formula & space group & case & functional & shortest B-Ta interatomic distance [angstrom] & shortest distance from B to any Ta site of the undistorted host lattice [angstrom] & B hop length [angstrom] \\
\hline
Ta2N & P-31m & B migration by the interstitial mechanism, at rest B takes a site of N and pushes that atom out, at the highest saddle for diffusion within the (001) plane, B next to 6 Ta & r²SCAN & 2.00 & 1.50 & 3.06 \\